Crystal, Symmetry, System, Functional, Remark, Result
"metal–ferroelectric–metal stack (Pca2_1 Hf0.5Zr0.5O2 (001) film, ZrN (001) electrodes, short-circuited)", -, "ordered alloy, 8 cation layers thick, ZrN (NaCl structure) strained to the film's in-plane lattice, single-domain state, abrupt interfaces, polarization zero at cubic fluorite", LDA on r2SCAN+rVV10 geometries, not checked against measurements, out-of-plane internal field E_int in the film (positive if parallel to the polarization) -0.1 MV/cm
missing Mo atom near the interface between an amorphous SiO2 overlayer and monolayer MoS2, -, "3.1 Å inside the 1L-MoS2 from interface 1, site with 6 bonds to S", HSE06+D3(BJ), one site in one model, "net spin polarization N↑ − N↓ in charge state +1 3 μB; minimum sulfur–sulfur separation across the vacancy in the +1 charge state 2.06 angstrom; largest Hirshfeld atomic magnetic moment, on Mo, in charge state +1 0.55 μB"
4H-SiC(0001) passivated with one OH group per surface silicon, -, "band of the Si-O stretch of OH bonded to Si (the higher in wavenumber of 2 such; one mode per cell), in-plane cell area of 1.0 nm²", rev-vdW-DF2, an idealized termination, mean bond length ⟨r⟩ of the stretching bonds 1.670 angstrom
zinc blende GaP, -, "Rh replacing Ga, spin magnetic moments of 0 and 1 μB in charge states +2 and +1, respectively", DFT-r2SCAN, one charge would lose its carrier to a band; such values missed their lab check, "lattice relaxation energy in charge state +2, starting from the relaxed structure of charge state +1 0.15 eV; Huang–Rhys factor in charge state +2, starting from the geometry of charge state +1 7.9; energy of the effective phonon mode at charge +2, 1D configuration coordinate for the +2/+1 transition 17 meV; lattice relaxation energy in charge state +1, starting from the relaxed structure of charge state +2 0.16 eV; Huang–Rhys factor in charge state +1, starting from the geometry of charge state +2 8.3; energy of the effective phonon mode at charge +1, 1D configuration coordinate for the +2/+1 transition 18 meV"
amorphous oxide with a metal composition of In:Ga:Zn = 5:1:6, -, "O atom (bonded to 2 In and 2 Zn; to 1 In and 3 Zn without the defect; 2.64 Å from the defect) at an O vacancy holding two H (charge +2; as one H on metal and a hydroxyl; the missing O was bonded to 1 In and 2 Zn; nearest metals Zn at 1.9 Å, Zn at 2.0 Å, In at 2.2 Å, Zn at 2.7 Å and Zn at 3.1 Å)", HSE06 on r2SCAN geometries, such values missed their lab check; a learned potential made the glass, nuclear quadrupole coupling constant C_Q of ¹⁷O 1.55 MHz
H_i defect near the interface of the h-BN/monolayer MoS2 heterostack, -, "0.5 Å into the h-BN from interface 1, bonded to 1 N at charge +1, bonded to 1 S at charge -1", HSE06+D3(BJ), one site in one model; includes a wider rearrangement of the stack; not converged with the cell's size; this method missed its lab check; includes rebonding, ΔQ = (Σ m_i ΔR_i²)^½ between charge states +1 and -1 5.8 amu^½ Å
amorphous Ga-Zn oxide (Ga:Zn = 2:1), -, "O atom (bonded to 1 Ga and 2 Zn; 3.42 Å from the defect) at an O vacancy (charge +2; the missing O was bonded to 2 Ga and 1 Zn; nearest metals Zn at 1.9 Å, Ga at 2.5 Å, Ga at 2.8 Å, Ga at 2.8 Å and Ga at 3.2 Å)", LAK on r2SCAN geometries, "such values missed their lab check; a learned potential made the glass; the sign means little, as η is near 1", nuclear quadrupole coupling constant C_Q of ¹⁷O 4.57 MHz
reaction of the silicon oxynitride model cluster Si(OSiH3)(NH2)2-NHSiH3 with H3PO4 and H3O⁺ in water to break the Si–N bond, -, "explicit solvation by 3 extra waters, 1 molar etchant in preassociated form, associative channel", r2SCAN-D4/SMD//B3LYP-D4, this method missed its lab check, "Gibbs energy at 25 °C of the sixth reaction intermediate (adduct) minus that of the separated reactants -107.0 kJ/mol; ΔG_TS7 relative to the separated reactants, Si-N cleavage, 25 °C -71.7 kJ/mol; ΔG(separated reactants → product complex) at 25 °C -125.2 kJ/mol"
"gallium zinc oxide (amorphous, 5 Ga per 1 Zn)", -, "O atom (neighbours Ga at 1.82 Å (which has 4 O), Ga at 1.86 Å (4 O), Zn at 2.03 Å (4 O)), non-defective cell, melt-quench realization 8, spectrum broadened by 1 eV, photon energies calibrated using the experimental ZnO peak", r2SCAN with a full core hole, such values missed their lab check; a learned potential made the glass, rising-edge energy at 0.25 Mb in the O K-edge absorption spectrum 532.56 eV; center of gravity of the O K-edge absorption from 528 to 548 eV 538.65 eV; O K-edge XAS peak position (1st of 4 peaks) 533.9 eV; energy of the 2nd of 4 peaks in the O K-edge XANES 536.3 eV; O K-edge XANES peak position (peak 3 of 4) 539.3 eV; oxygen K-edge absorption peak energy (4th of 4 peaks) 546.6 eV
amorphous In-Ga-Zn oxide (In:Ga:Zn = 3:2:1), -, "O atom (bonded to 3 In and 1 Ga; to 2 In and 1 Zn without the defect; 3.96 Å from the defect) at an O vacancy (charge +2; the missing O was bonded to 1 In and 2 Ga; nearest metals In at 1.9 Å, Ga at 2.2 Å, Ga at 2.7 Å, Ga at 3.4 Å and Ga at 3.5 Å)", DFT-r2SCAN, "such values missed their lab check; a learned potential made the glass; includes a lasting rearrangement of the glass; the sign means little, as η is near 1", nuclear quadrupole coupling constant C_Q of ¹⁷O 2.13 MHz; EFG asymmetry parameter η 0.94
gaseous SnCl2(thf), -, name: dichloro(tetrahydrofuran)tin, binary-encounter-Bethe (BEB) theory on G0W0 levels//ωB97X-D3(BJ), not checked against measurements, position of the maximum in the electron ionisation cross-section 69 eV
GaAs (F-43m) with a substitutional mercury concentration of 1.4×10²¹ cm⁻³ (6.25% of the gallium sublattice), -, "regularly spaced neutral dopants, constrained to the pristine r2SCAN cell, no SO coupling", TASK on r2SCAN geometries, the same calculation in HSE06 missed its lab check, "Burstein–Moss shift of the undoped host at the same hole concentration in the rigid-band approximation 0.637 eV; rigid-band optical mass of the undoped host at the same hole density 0.425 m₀; unscreened plasma frequency ħω_p (rigid-band model of the undoped host, same hole density) 2.11 eV"
the reaction Ir(EtCp)(CO)2* + O* → Ir(EtCp)(CO)* + CO2* on Ir(111) precovered with 7.4 O per nm², -, 1.61 nm² cell, RPBE//rev-vdW-DF2, the clean surface's cell may differ in width; the clean surface's value is doubtful; it binds differently on the clean surface, "change in transition-state energy from the clean surface, with both energies relative to the gas 4.18 eV"
"W(110), with half a layer of O in threefold hollows (2×1)", -, "Cl atom (in Cl3Ti; bonded to Ti) of the adsorbed product of the step TiCl4 → TiCl3* + Cl*, coverage 0.88 per nm²", r2SCAN+rVV10, the product may have lower forms, d_Cl-Ti 2.22 angstrom; perpendicular height above the outermost heavy atom of the adsorbate-free substrate 3.3 angstrom
gaseous Mo(NH2NH)I3, -, -, ωB97M-V//ωB97X-D3(BJ), -, multiplicity of the most stable spin state 3
Ti5Si3, P63/mcm, "dissolved Ge, rich limits set by the pure elements or spontaneous vacancies, ignoring other compounds", RPBE on r2SCAN geometries, the same calculation in r2SCAN missed its lab check; this route is in doubt, "equilibrium E_a for Ti-vacancy-assisted diffusion from the ground-state site, Ti-rich 8.51 eV; Q (V_Ti mechanism, equilibrium, Si-rich, from the most stable site) 4.41 eV"
amorphous MgAl2O4, -, "one He atom, at one cell's lowest site, centred 2.48 Å from the nearest atom of the undisturbed glass, closest contact He to O 2.54 Å", rev-vdW-DF2 on r2SCAN+rVV10 geometries, not checked against measurements; a learned potential made the glass, energy of solution from the gas phase (negative if energetically favourable) 0.22 eV
"indium zinc oxide (amorphous, 1 In per 2 Zn)", -, "Zn atom (bonded to 4 O; 3.54 Å from the defect) at interstitial H (charge +1; as a hydroxyl; nearest metals Zn at 2.4 Å, Zn at 2.4 Å, Zn at 2.5 Å, Zn at 2.6 Å and In at 2.8 Å)", HSE06 on r2SCAN geometries, such values missed their lab check; a learned potential made the glass, ⁶⁷Zn quadrupole coupling C_Q (eQV_zz/h) 25.4 MHz
wurtzite AlN, P63mc, "Pd replacing Al, charge -2, spin 1/2, about Cs symmetry, nucleus: Al with 4 N at 1.82 to 1.91 Å, 3.11 Å from the atom with the most spin, mean of 2 alike", DFT-HSE06, the isotropic part lacks core polarization, ²⁷Al Fermi contact coupling A_iso 2.06 MHz; ²⁷Al anisotropic hyperfine constant b (A∥ = a + 2b) -0.58 MHz
C, Fd-3m, "Fe on a lattice site, charge +1, spin 1/2, about D2d symmetry, nucleus: C with 4 C at 1.53 to 1.54 Å, 3.91 Å from the atom with the most spin, mean of 8 alike", r2SCAN on HSE06 geometries, -, site spin magnetisation (Voronoi-cell integration) -0.003 electrons
the gas-phase oxidative addition Ir(acac)(CO) + HBr → IrH(acac)Br(CO), -, acac: acetylacetonate, PBE0-D3(BJ)//ωB97X-D3(BJ), the same calculation in ωB97M-V missed its lab check on transition metals' reaction enthalpies, 298 K reaction enthalpy -224.5 kJ/mol
"Rh(CH2CHCH)(ads) on (Al,Rh)-terminated RhAl(110) with preadsorbed Al (11.9 nm⁻²)", -, in-plane cell area 1.01 nm², RPBE//rev-vdW-DF2, the same calculation in rev-vdW-DF2 missed its lab check on clean surfaces; it binds differently on the clean surface, adsorption energy relative to that on the clean surface (positive = destabilized) -2.40 eV
Si2H6 adsorbed on Si-terminated IrSi(011) (axes b < a < c) precovered with 7.6 Si per nm², -, 1.57 nm² cell, rev-vdW-DF2, -, max. Si-H bond length (adsorbate) 1.51 angstrom; Si–Si bond length in the adsorbate 2.35 angstrom
gaseous Fe(C5H4tBu)(P5), -, "from the crystal with space group Pnma, 12 formula units per primitive cell", rev-vdW-DF2, -, dipole moment magnitude 3.74 D; average Fe-P bond distance 2.368 angstrom; average Fe-C bond distance 2.079 angstrom